{"compound": "tetragonal Y₂MnZnC", "space_group": "P4/mmm, No. 123", "method": "GAM", "density of states within about 0.4 eV of the Fermi level [states/eV per atom]": 0.710, "spin polarisation near the Fermi level [%]": 10.28, "largest spin moment on one atom [μB]": 3.569}